crystal; space group; functional; remark; ΔHf [eV/atom]; observed
In5As4P; Imm2; SCAN+rVV10; -; -0.30; -
RhCa2; I4/mmm; SCAN; -; -0.34; -
InFe3; Pm-3m; r²SCAN; -; 0.14; -
GaTaTiC; P-3m1; HSE06; -; -0.79; -
In2Sc4CN; P-3m1; r²SCAN; -; -1.04; -
ZnCu3Sc2; P-3m1; r²SCAN; -; -0.25; -
SnK2STe2; P3m1; HSE06; -; -0.58; -
IrMnTaTi; F-43m; AM05; -; -0.48; -
MnPtTe4; P2/m; LDA; "not the ground state; doubtful: it includes the strain energy of another functional's geometry"; -0.18; -
InPdO2; P63/mmc; PBEsol; -; -0.97; -
Rb4HCl3; Cmmm; r²SCAN+D3(BJ)-ATM; doubtful: it includes the strain energy of another functional's geometry; -1.77; -
GaCd2AgSeS3; Cm; PBEsol; -; -0.56; -
SrAu2ZnGa; I-4m2; TM; -; -0.44; -
TaRbAs2; I-42d; PET-MAD-S 1.6 (machine-learned potential); -; -0.35; -
LiAgAl2Te4; I-4; PET-MAD-S 1.6 (machine-learned potential); -; -0.67; -
HgPt2Fe; P4/mmm; PBEsol; -; -0.13; -
Ca3N2; P63/mmc; r²SCAN; -; -0.87; Ca3N2 (Ia-3): formation enthalpy -431 kJ/mol (single crystal, 298 K)
Zn2AgSc; Fm-3m; PBEsol; -; -0.31; -
Ga2AlInP3As; Pm; PBEsol; -; -0.37; -
Ag2RhMg3; P4/mmm; r²SCAN; -; -0.33; -
MgCd2BeSSe3; Pm; PBEsol; -; -0.73; -
HfTiFe4; F-43m; HSE06; doubtful: it includes the strain energy of another functional's geometry; -0.16; -
HfS2; P21/c; r²SCAN+D3(BJ)-ATM; -; -1.81; -
TaNbVSi6; P2; AM05; -; -0.64; -